Calculated properties

compound, case, theory, remark, result
amorphous InGaZnO4 (a-InGaZnO4), "O atom (bonded to 1 In, 2 Ga and 1 Zn; to 1 In, 1 Ga and 2 Zn without the defect; 3.99 Å from the defect) at an O vacancy (charge +2; the missing O was bonded to 1 In and 2 Zn; nearest metals Zn at 2.0 Å, In at 2.2 Å, Zn at 2.4 Å, Ga at 2.7 Å and Ga at 2.7 Å)", HSE06 on r²SCAN geometries, such values missed their lab check; a learned potential made the glass, ¹⁷O quadrupolar coupling constant C_Q 2.09 MHz
a-InGaO (In:Ga = 1:5), "O atom (bonded to 1 In and 2 Ga; 2.70 Å from the defect) at interstitial H (charge -1; as a hydroxyl; nearest metals Ga at 2.6 Å, In at 2.7 Å, Ga at 2.8 Å, Ga at 3.1 Å and Ga at 3.2 Å)", HSE06 on r²SCAN geometries, "such values missed their lab check; a learned potential made the glass; metals trap two of the electrons, and in HSE06 such forms are almost never as stable as charge +1; includes a lasting rearrangement of the glass", ¹⁷O quadrupolar coupling constant C_Q 5.79 MHz
amorphous Ga-Zn oxide (Ga:Zn = 1:1), "O atom (bonded to 3 Ga; 2.66 Å from the defect) at an O vacancy with one H 2.4 Å away (charge -1; as H on metal; the missing O was bonded to 1 Ga and 2 Zn; the metals nearest to the vacant site are Ga at 1.4 Å, Zn at 1.6 Å, Zn at 1.7 Å, Ga at 3.3 Å and Ga at 3.4 Å)", r2SCAN, such values missed their lab check; a learned potential made the glass; metals trap two of the electrons, ¹⁷O quadrupolar coupling constant C_Q 5.71 MHz; EFG asymmetry parameter η 0.15
amorphous 4:1:1 indium-gallium-zinc oxide, "O atom (bonded to 2 In and 2 Ga; 2.70 Å from the defect) at an O vacancy holding two H (charge 0; as two H on metals; the missing O was bonded to 4 In; nearest metals In at 2.1 Å, In at 2.2 Å, In at 2.3 Å, In at 2.4 Å and Ga at 3.2 Å)", LAK on r²SCAN geometries, such values missed their lab check; a learned potential made the glass, ¹⁷O quadrupolar coupling constant C_Q 3.80 MHz
amorphous In-Ga-Zn oxide (In:Ga:Zn = 10:1:1), "O atom (bonded to 4 In; 3.68 Å from the defect) at interstitial H (charge -1; as H on metal; nearest metals In at 1.9 Å, In at 2.2 Å, Ga at 2.9 Å, Zn at 2.9 Å and In at 3.1 Å)", HSE06 on r²SCAN geometries, such values missed their lab check; a learned potential made the glass; usually not the lowest form at this charge, ¹⁷O quadrupolar coupling constant C_Q 1.11 MHz
amorphous In-Ga oxide (In:Ga = 3:1), "O atom (bonded to 3 In and 1 Ga at 1.88 to 2.33 Å), defect-free, quenched sample 7", HSE06 on r²SCAN geometries, such values missed their lab check; a learned potential made the glass, ¹⁷O quadrupolar coupling constant C_Q 2.80 MHz
amorphous In-Zn oxide (In:Zn = 1:5), "O atom (bonded to 1 In and 3 Zn; 3.74 Å from the defect) at interstitial H (charge +1; as a hydroxyl; nearest metals Zn at 2.2 Å, Zn at 2.4 Å, Zn at 2.5 Å, Zn at 2.6 Å and Zn at 3.0 Å)", LAK on r²SCAN geometries, such values missed their lab check; a learned potential made the glass; includes a lasting rearrangement of the glass, ¹⁷O quadrupolar coupling constant C_Q -0.94 MHz
a-InGaO (In:Ga = 1:2), "O atom (bonded to 1 In and 2 Ga; 3.91 Å from the defect) at interstitial H (charge -1; as a hydroxyl; nearest metals Ga at 2.5 Å, Ga at 2.6 Å, In at 2.6 Å, Ga at 2.8 Å and In at 2.8 Å)", r2SCAN, "such values missed their lab check; a learned potential made the glass; metals trap two of the electrons, and in HSE06 such forms are almost never as stable as charge +1; includes a lasting rearrangement of the glass", ¹⁷O quadrupolar coupling constant C_Q 4.65 MHz; EFG asymmetry parameter η 0.39
amorphous Ga-Zn oxide (Ga:Zn = 2:1), "O atom (bonded to 3 Ga; to 2 Ga and 1 Zn without the defect; 2.02 Å from the defect) at an O vacancy holding one H (charge +1; as H on metal; the missing O was bonded to 2 Ga and 1 Zn; nearest metals Ga at 1.6 Å, Zn at 1.9 Å, Ga at 2.1 Å, Zn at 3.4 Å and Zn at 3.7 Å)", HSE06 on r²SCAN geometries, such values missed their lab check; a learned potential made the glass, ¹⁷O quadrupolar coupling constant C_Q 5.49 MHz
amorphous 2:3:1 indium-gallium-zinc oxide, "O atom (bonded to 1 In, 1 Ga and 1 Zn at 1.84 to 2.06 Å), pristine, quenched model 8", HSE06 on r²SCAN geometries, such values missed their lab check; a learned potential made the glass, ¹⁷O quadrupolar coupling constant C_Q 5.78 MHz
amorphous Ga-Zn oxide (Ga:Zn = 1:2), "O atom (bonded to 4 Zn; 2.90 Å from the defect) at an O vacancy holding two H (charge 0; as two H on metals; the missing O was bonded to 1 Ga and 3 Zn; nearest metals Zn at 2.0 Å, Ga at 2.2 Å, Zn at 2.3 Å, Zn at 2.3 Å and Ga at 3.3 Å)", HSE06 on r²SCAN geometries, such values missed their lab check; a learned potential made the glass, ¹⁷O quadrupolar coupling constant C_Q 2.64 MHz
a-InZnO (In:Zn = 2:1), "O atom (bonded to 3 In; to 4 In without the defect; 2.30 Å from the defect) at an O vacancy (charge +2; the missing O was bonded to 3 In; nearest metals In at 2.1 Å, In at 2.5 Å, In at 2.8 Å, Zn at 3.0 Å and Zn at 3.3 Å)", LAK on r²SCAN geometries, such values missed their lab check; a learned potential made the glass; includes a lasting rearrangement of the glass, ¹⁷O quadrupolar coupling constant C_Q 3.10 MHz
amorphous In2O3 (a-In2O3), "O atom (bonded to 4 In; 3.08 Å from the defect) at an O vacancy holding one H (charge +1; as H on metal; the missing O was bonded to 4 In; nearest metals In at 1.9 Å, In at 2.2 Å, In at 2.2 Å, In at 2.7 Å and In at 3.4 Å)", r2SCAN, such values missed their lab check; a learned potential made the glass, ¹⁷O quadrupolar coupling constant C_Q 2.83 MHz; EFG asymmetry parameter η 0.10
amorphous In-Ga-Zn oxide (In:Ga:Zn = 2:1:3), "O atom (bonded to 1 In and 3 Zn; 1.91 Å from the defect) at interstitial H (charge +1; as a hydroxyl; nearest metals Zn at 2.4 Å, Zn at 2.4 Å, In at 2.5 Å, In at 2.6 Å and In at 2.7 Å)", r2SCAN, such values missed their lab check; a learned potential made the glass, ¹⁷O quadrupolar coupling constant C_Q -3.58 MHz; EFG asymmetry parameter η 0.57
amorphous Ga2O3 (a-Ga2O3), "O atom (bonded to 3 Ga; 2.71 Å from the defect) at interstitial H (charge +1; as a hydroxyl; nearest metals Ga at 2.4 Å, Ga at 2.4 Å, Ga at 2.8 Å, Ga at 3.0 Å and Ga at 3.3 Å)", r2SCAN, such values missed their lab check; a learned potential made the glass, ¹⁷O quadrupolar coupling constant C_Q 4.97 MHz; EFG asymmetry parameter η 0.52
amorphous In-Ga-Zn oxide (In:Ga:Zn = 3:1:1), "O atom (bonded to 2 In, 1 Ga and 1 Zn at 1.97 to 2.21 Å), defect-free, quenched sample 8", r2SCAN, such values missed their lab check; a learned potential made the glass, ¹⁷O quadrupolar coupling constant C_Q -2.35 MHz; EFG asymmetry parameter η 0.72
a-InGaO (In:Ga = 2:1), "O atom (bonded to 3 In and 1 Ga at 1.92 to 2.34 Å), pristine, quenched model 4", HSE06 on r²SCAN geometries, such values missed their lab check; a learned potential made the glass, ¹⁷O quadrupolar coupling constant C_Q 3.42 MHz
amorphous 3:2:1 indium-gallium-zinc oxide, "O atom (bonded to 1 In and 2 Ga; 3.44 Å from the defect) at an O vacancy with two H 2.1 and 4.1 Å away (charge +2; as one H on metal and a hydroxyl; the missing O was bonded to 1 In and 2 Ga; the metals nearest to the vacant site are Ga at 2.4 Å, In at 2.5 Å, Ga at 2.6 Å, In at 3.2 Å and In at 3.3 Å)", HSE06 on r²SCAN geometries, such values missed their lab check; a learned potential made the glass, ¹⁷O quadrupolar coupling constant C_Q 4.31 MHz
amorphous Ga-Zn oxide (Ga:Zn = 5:1), "O atom (bonded to 3 Ga; 2.60 Å from the defect) at interstitial H (charge -1; as H on metal; nearest metals Ga at 1.5 Å, Ga at 2.5 Å, Ga at 2.8 Å, Ga at 2.9 Å and Ga at 2.9 Å)", HSE06 on r²SCAN geometries, such values missed their lab check; a learned potential made the glass; usually not the lowest form at this charge; includes a lasting rearrangement of the glass, ¹⁷O quadrupolar coupling constant C_Q 6.61 MHz
amorphous 1:3:6 indium-gallium-zinc oxide, "O atom (bonded to 4 Zn; 3.29 Å from the defect) at an O vacancy (charge 0; the missing O was bonded to 1 Ga and 3 Zn; nearest metals Zn at 1.7 Å, Zn at 1.7 Å, Zn at 1.9 Å, Ga at 2.1 Å and Ga at 3.3 Å)", r2SCAN, such values missed their lab check; a learned potential made the glass, ¹⁷O quadrupolar coupling constant C_Q 3.38 MHz; EFG asymmetry parameter η 0.64
amorphous 5:1:6 indium-gallium-zinc oxide, "O atom (bonded to 2 In and 1 Zn; to 3 In and 1 Zn without the defect; 3.02 Å from the defect) at interstitial H (charge +1; as a hydroxyl; nearest metals Zn at 2.2 Å, In at 2.5 Å, Zn at 2.5 Å, In at 2.5 Å and In at 2.6 Å)", r2SCAN, such values missed their lab check; a learned potential made the glass, ¹⁷O quadrupolar coupling constant C_Q 3.14 MHz; EFG asymmetry parameter η 0.47
amorphous 3:1:2 indium-gallium-zinc oxide, "O atom (bonded to 3 In and 1 Zn; 2.77 Å from the defect) at an O vacancy (charge +2; the missing O was bonded to 4 In; nearest metals In at 2.3 Å, In at 2.4 Å, In at 2.5 Å, In at 2.6 Å and Ga at 3.5 Å)", r2SCAN, such values missed their lab check; a learned potential made the glass, ¹⁷O quadrupolar coupling constant C_Q 3.62 MHz; EFG asymmetry parameter η 0.66
a-GaZnO (Ga:Zn = 1:5), "O atom (bonded to 4 Zn; 2.94 Å from the defect) at interstitial H (charge -1; as a hydroxyl; nearest metals Zn at 2.3 Å, Zn at 2.3 Å, Ga at 2.4 Å, Zn at 2.4 Å and Zn at 2.6 Å)", LAK on r²SCAN geometries, "such values missed their lab check; a learned potential made the glass; it may ionize in a larger cell; metals trap two of the electrons, and in HSE06 such forms are almost never as stable as charge +1", ¹⁷O quadrupolar coupling constant C_Q 2.61 MHz
amorphous In-Ga-Zn oxide (In:Ga:Zn = 1:1:2), "O atom (bonded to 2 Ga and 1 Zn; 1.65 Å from the defect) at interstitial H (charge -1; as a hydroxyl; nearest metals Ga at 2.3 Å, Zn at 2.5 Å, Ga at 2.5 Å, Ga at 2.8 Å and Zn at 3.0 Å)", LAK on r²SCAN geometries, "such values missed their lab check; a learned potential made the glass; metals trap two of the electrons, and in HSE06 such forms are almost never as stable as charge +1; includes a lasting rearrangement of the glass", ¹⁷O quadrupolar coupling constant C_Q 3.93 MHz